First-principles data

- AgAuS2(010) surface in #12, thickness t = 3.6 Å: MVS electron work function 6.11 eV
- CoCu3(010) surface in #12, thickness t = 3.7 Å: r²SCAN electron work function 4.42 eV
- Hf2Co4Ga3(010) surface in #12, thickness t = 6.4 Å: TASK (remark: doubtful) electron work function 3.91 eV
- Ti2NbSb(110) surface in #123, thickness t = 4.9 Å: PBEsol electron work function 4.36 eV
- Ti4AuZn(110) surface in #123, thickness t = 8.5 Å: BLYP electron work function 3.11 eV
- SrAg2GaS4(100) surface in #121, thickness t = 10.1 Å: HISS electron work function 6.73 eV
- Pt4Au, film, in (101) orientation,, film thickness ~10 Å, {531}-oriented with respect to the parent cubic axes, Cu in place of the outermost Pt: HSE06 electron work function 4.84 eV
- SrNiGe2(100) surface in #65, thickness t = 4.1 Å: HSE06 (remark: doubtful: the cells may differ in a second way, such as a distortion that only some of them made, so their differences needn't come from the stated change) electron work function 3.28 eV
- TiPo(10-10) surface in #194, thickness t = 6.4 Å: PBEsol electron work function 3.95 eV
- RhIn2 in P-62m, (10-10) surface, 19.2 Å film: HISS electron work function 4.30 eV
- UIrSi3(100) surface in #107, thickness t = 8.2 Å: r²SCAN (remark: doubtful: the cell isn't fully relaxed) electron work function 4.18 eV
- BaFe2Si2(101) surface in #139, thickness t = 15.2 Å: PBEsol electron work function 3.73 eV
- Rh2Pt(0001) surface in #164, thickness t = 13.2 Å: HSE06 electron work function 5.05 eV
- GdHg, film, in (110) orientation,, thickness of about 13 Å, with substitution of the outermost Gd by La: PBEsol electron work function 3.13 eV
- TiBi2, film, in (101) orientation,, thickness of about 9 Å, with substitution of the outermost Bi by Pb: r²SCAN electron work function 3.94 eV
- W3Mo3Al2(10-10) surface in #155, thickness t = 4.0 Å: HISS electron work function 4.36 eV
- Au3Ge2(100) surface in #2, thickness t = 14.7 Å: PBEsol electron work function 4.71 eV
- Zr2Rh2Au in P4/mbm, (100) surface, 3.7 Å film: HSE06 electron work function 3.93 eV
- IrRh4 in I4/m, (110) surface, 12.7 Å film: HSE06 electron work function 4.61 eV
- MgNi6Ge6(10-11) surface in #191, thickness t = 7.6 Å: r²SCAN electron work function 4.72 eV
- Ag4SnSe5, (001) film, about 8 Å thick, with Zr for the outermost Sn: PBEsol electron work function 5.28 eV
- NiAgCu2 in R3m, (11-20) surface, 3.9 Å film: r²SCAN electron work function 4.35 eV
- Ni5Ga4Al in P4/mmm, (110) surface, 4.1 Å film: r²SCAN electron work function 4.85 eV
- Mg2Y(001) surface in #141, thickness t = 6.9 Å: mBEEF electron work function 2.93 eV